Task: estimate the LAK on r2SCAN geometries result for a Ga atom (bonded to 4 O at 1.82 to 1.89 Å) in amorphous In-Ga oxide (In:Ga = 3:1) (defect-free, quenched sample 2) (remark: such values missed their lab check; a learned potential made the glass).
Answer: quadrupole coupling C_Q of ⁷¹Ga 15.3 MHz